{"compound": "InAlN2", "space_group": "P3m1", "system": "-0.5% [0001] uniaxial strain", "method": "GGA-PBEsol", "lowest Γ-point phonon frequency excluding acoustic modes (imaginary reported as negative) [1/cm]": 143.0}
{"compound": "InSbSe3", "space_group": "R3m", "system": "under biaxial strain of +1.5% in the (0001) plane, other dimensions fixed", "method": "rVV10", "lowest Γ-point phonon frequency excluding acoustic modes (imaginary reported as negative) [1/cm]": 40.24}
{"compound": "Ge5SSe4", "space_group": "Immm", "method": "PET-MAD-S 1.6 (machine-learned potential)", "lowest Γ-point phonon frequency excluding acoustic modes (imaginary reported as negative) [1/cm]": -143.1}
{"compound": "Sc5InN6", "space_group": "P-3m1", "method": "r²SCAN", "lowest Γ-point phonon frequency excluding acoustic modes (imaginary reported as negative) [1/cm]": 92.70}
{"compound": "LiAlS2", "space_group": "P3m1", "method": "MACE-MPA-0 (machine-learned potential)", "lowest Γ-point phonon frequency excluding acoustic modes (imaginary reported as negative) [1/cm]": 86.09}
{"compound": "LaSc2SbO6", "space_group": "R32", "method": "SevenNet-0 (machine-learned potential)", "lowest Γ-point phonon frequency excluding acoustic modes (imaginary reported as negative) [1/cm]": -128.7}
{"compound": "α-quartz SiO2", "space_group": "P3221", "system": "biaxially strained by -1% in the (0001) plane", "method": "BKS (force field)", "lowest Γ-point phonon frequency excluding acoustic modes (imaginary reported as negative) [1/cm]": 174.2}
{"compound": "cubic SrTiO3", "space_group": "Pm-3m", "system": "+2.25% shear strain between [110] and [001]", "method": "CHGNet 0.3.0 (machine-learned potential)", "lowest Γ-point phonon frequency excluding acoustic modes (imaginary reported as negative) [1/cm]": -82.12}